DFT results

diamond cubic Si in Fd-3m, V(Si)–N(Si) pair, charge 0, spin 1/2, about Cs symmetry, nucleus: Si with 4 Si at 2.36 Å, 5.92 Å from the atom with the most spin, mean of 2 alike by r2SCAN on HSE06 geometries (remark: the isotropic part lacks core polarization) -> isotropic ²⁹Si hyperfine coupling a -13.4 MHz, axial ²⁹Si hyperfine coupling b (A∥ = a + 2b) -2.06 MHz
β-Si3N4 in P63/m, interstitial O, charge +1, spin 1/2, about C1 symmetry, nucleus: Si with 4 N at 1.69 to 1.80 Å, 1.8 Å from the atom with the most spin, the lower in isotropic coupling's size of 2 such by DD-PBE0 on HSE06 geometries (remark: the isotropic part lacks core polarization) -> isotropic ²⁹Si hyperfine coupling a 15.5 MHz, axial ²⁹Si hyperfine coupling b (A∥ = a + 2b) -0.76 MHz
zincblende Si0.5Ge0.5, V(Si)–V(Ge) pair, an ordered alloy, charge -2, spin 1, about Cs symmetry, nucleus: Si with 4 Ge at 2.40 to 2.44 Å, 4.33 Å from the atom with the most spin, mean of 4 alike by PBEsol on HSE06 geometries (remark: not a gapped ground state in this method; the isotropic part lacks core polarization) -> isotropic ²⁹Si hyperfine coupling a -11.8 MHz, axial ²⁹Si hyperfine coupling b (A∥ = a + 2b) -2.63 MHz
hafnon (HfSiO4), V(O)–V(Hf) pair, charge -3, spin 1/2, about Cs symmetry, nucleus: Si with 3 O at 1.63 Å, with the most spin by r2SCAN on HSE06 geometries (remark: the isotropic part lacks core polarization) -> isotropic ²⁹Si hyperfine coupling a -855 MHz, axial ²⁹Si hyperfine coupling b (A∥ = a + 2b) -52.3 MHz
alpha-quartz SiO2 in P3_221, Ga(Si)–C(O) pair, charge 0, spin 1/2, about C1 symmetry, nucleus: Si with 3 O at 1.61 to 1.62 Å and 1 C at 1.83 Å, 1.83 Å from the atom with the most spin by PBEsol on HSE06 geometries (remark: the isotropic part lacks core polarization) -> isotropic ²⁹Si hyperfine coupling a 37.7 MHz, axial ²⁹Si hyperfine coupling b (A∥ = a + 2b) -3.34 MHz
3C-SiC in F-43m, B(C) center, 3C polytype, charge +1, spin 1, about C3v symmetry, nucleus: Si with 4 C at 1.88 to 1.89 Å, 3.64 Å from the atom with the most spin, mean of 3 alike by PBEsol on HSE06 geometries (remark: the ground state is unsure; the isotropic part lacks core polarization) -> isotropic ²⁹Si hyperfine coupling a 2.86 MHz, axial ²⁹Si hyperfine coupling b (A∥ = a + 2b) -0.09 MHz
sinoite (Si2N2O), V(Si)–O(N) pair, charge -2, spin 1/2, about C1 symmetry, nucleus: Si with 3 N at 1.64 to 1.77 Å and 1 O at 1.65 Å, 3.08 Å from the atom with the most spin by PBEsol on HSE06 geometries (remark: the isotropic part lacks core polarization) -> isotropic ²⁹Si hyperfine coupling a 11.4 MHz, axial ²⁹Si hyperfine coupling b (A∥ = a + 2b) 0.73 MHz
InGaZnO4 in P2/m, Si on Ga's site next to interstitial F, Ga and Zn ordered in rows, charge +1, spin 1/2, about C1 symmetry, nucleus: Si with 4 O at 1.64 to 1.68 Å, part of the defect, 4.23 Å from the atom with the most spin by HSE (remark: a lower, rearranged state exists; the isotropic part lacks core polarization) -> isotropic ²⁹Si hyperfine coupling a 0.30 MHz, axial ²⁹Si hyperfine coupling b (A∥ = a + 2b) -0.15 MHz